First-principles data

wurtzite MgTe, +3% (0001) biaxial strain
functional: GGA-PBEsol
elastic strain energy: 10.46 meV/atom
mean biaxial stress (tension positive): 1.628 GPa

B1 OZn, -0.5% [111] uniaxial strain
functional: GGA-PBEsol
elastic strain energy: 0.176 meV/atom
longitudinal stress in uniaxial tension (+) or compression (−): -1.072 GPa

Zn4SeS2Te (space group Cm), +1.2% uniaxial strain along [100]
functional: r²SCAN
elastic strain energy: 0.817 meV/atom
longitudinal stress in uniaxial tension (+) or compression (−): 0.975 GPa

beta-cristobalite O2Si (space group I-42d), -0.8% (001) biaxial strain
functional: GGA-PBEsol
elastic strain energy: 0.315 meV/atom
mean biaxial stress (tension positive): -0.317 GPa

gamma-CdH2O2, +3% (001) biaxial strain
functional: SevenNet-l3i5 (machine-learned potential)
elastic strain energy: 3.555 meV/atom
mean biaxial stress (tension positive): 1.709 GPa

BeS2Zn (space group P-4m2), +1.5% (001) biaxial strain
functional: PET-OMat-S (machine-learned potential)
elastic strain energy: 2.814 meV/atom
mean biaxial stress (tension positive): 1.727 GPa

Br3CsPb (space group R-3c), -1.5% (0001) biaxial strain
functional: MACE-MPA-0+D3(BJ) (machine-learned potential)
elastic strain energy: 1.799 meV/atom
mean biaxial stress (tension positive): -0.463 GPa

t-LaNbO4, +0.8% (001) biaxial strain
functional: TM
elastic strain energy: 1.149 meV/atom
mean biaxial stress (tension positive): 1.933 GPa

Ge4SiSn5 (space group Imm2), applied [001]–[100] shear of +0.75%
functional: GFN1-xTB (tight binding)
elastic strain energy: 0.109 meV/atom
shear stress: 0.172 GPa

Al2BGaN4 (space group I-42m), -3% biaxial (001) strain at constant perpendicular cell length
functional: PET-OMAD-S (machine-learned potential)
elastic strain energy: 28.55 meV/atom
mean biaxial stress (tension positive): -17.36 GPa

Ag2CdSe3SiTe (space group Cm), +3% biaxial (100) strain at constant perpendicular cell length
functional: SOGGA
elastic strain energy: 15.01 meV/atom
mean biaxial stress (tension positive): 3.075 GPa

HfLi2Se5Sr2 (space group C2/m), -0.5% (001) biaxial strain
functional: r²SCAN
elastic strain energy: 0.381 meV/atom
mean biaxial stress (tension positive): -0.498 GPa

SZn (space group P3m1), +2% (10-10) biaxial strain
functional: r²SCAN+D3(BJ)-ATM
elastic strain energy: 6.768 meV/atom
mean biaxial stress (tension positive): 2.759 GPa

Si (space group C2/m), +4.5% biaxial (001) strain at constant perpendicular cell length
functional: spline MEAM (force field)
elastic strain energy: 50.81 meV/atom
mean biaxial stress (tension positive): 8.079 GPa

pyrochlore Lu2Ti2O7 (space group Fd-3m), -0.5% biaxial strain in the (001) plane
functional: r²SCAN
elastic strain energy: 0.755 meV/atom
mean biaxial stress (tension positive): -2.145 GPa

As5BGa4 (space group I-4m2), uniaxial ε_[100] = +2%, ε⊥ = 0
functional: GGA-PBEsol
elastic strain energy: 3.706 meV/atom
longitudinal stress in uniaxial tension (+) or compression (−): 2.819 GPa

R-Nb2O5, applied [010]–[001] shear of +5.4%
functional: r²SCAN
elastic strain energy: 6.793 meV/atom
shear stress: 2.876 GPa

F6NaRb2Tl (space group R-3), -1.5% (0001) biaxial strain
functional: GGA-PBEsol
elastic strain energy: 1.525 meV/atom
mean biaxial stress (tension positive): -0.953 GPa

NiPdZn2As2 (space group P-4m2), +1.5% uniaxial strain along [100]
functional: PET-OMat-S (machine-learned potential)
elastic strain energy: 0.846 meV/atom
longitudinal stress in uniaxial tension (+) or compression (−): 1.118 GPa

BaBrClH (space group Pm), -1% (001) biaxial strain
functional: MACE-MPA-0 (machine-learned potential)
elastic strain energy: 0.431 meV/atom
mean biaxial stress (tension positive): -0.277 GPa

Br3INb2O2 (space group P1), uniaxial ε_[010] = +3%, ε⊥ = 0
functional: r²SCAN+D3(BJ)
elastic strain energy: 6.913 meV/atom
longitudinal stress in uniaxial tension (+) or compression (−): 2.996 GPa

AsCoO4 (space group C2/m), +1.2% (100) biaxial strain
functional: rVV10
elastic strain energy: 4.246 meV/atom
mean biaxial stress (tension positive): 5.209 GPa

pyroxene-type BiGaO3, -0.75% (010) biaxial strain
functional: PET-OMAD-S (machine-learned potential)
elastic strain energy: 0.540 meV/atom
mean biaxial stress (tension positive): -0.855 GPa

BMg3N3 (space group P4/mmm), +1% (001) biaxial strain
functional: LDA
elastic strain energy: 1.549 meV/atom
mean biaxial stress (tension positive): 2.895 GPa

TiTaNi2Al4 (space group Pmm2), -1% uniaxial strain along [001]
functional: PET-OMat-S (machine-learned potential)
elastic strain energy: 0.674 meV/atom
longitudinal stress in uniaxial tension (+) or compression (−): -1.443 GPa

Ge2S3Se (space group Pm), +1% (100) biaxial strain
functional: LDA
elastic strain energy: 2.151 meV/atom
mean biaxial stress (tension positive): 1.768 GPa

FH3K2Mg (space group Immm), +2% biaxial (001) strain at constant perpendicular cell length
functional: r²SCAN+D3(BJ)
elastic strain energy: 3.086 meV/atom
mean biaxial stress (tension positive): 1.552 GPa

AlHPRb (space group P6_3mc), -3% (0001) biaxial strain
functional: r²SCAN
elastic strain energy: 14.37 meV/atom
mean biaxial stress (tension positive): -3.657 GPa

Si2Sn (space group I-4m2), -2% (001) biaxial strain
functional: PET-OMat-S (machine-learned potential)
elastic strain energy: 7.199 meV/atom
mean biaxial stress (tension positive): -2.326 GPa

AsBiLu2O8 (space group C2), +1.2% (001) biaxial strain
functional: r²SCAN+rVV10
remark: doubtful: the cells may differ in a second way, such as a distortion that only some of them made, so their differences needn't come from the stated change
elastic strain energy: 1.150 meV/atom
mean biaxial stress (tension positive): 1.611 GPa

Cu8NiPt (space group P4/m), +1.6% (001) biaxial strain
functional: GGA-PBEsol
elastic strain energy: 2.392 meV/atom
mean biaxial stress (tension positive): 1.980 GPa

InP, +0.8% [110] uniaxial strain
functional: OFR2
elastic strain energy: 0.394 meV/atom
longitudinal stress in uniaxial tension (+) or compression (−): 0.696 GPa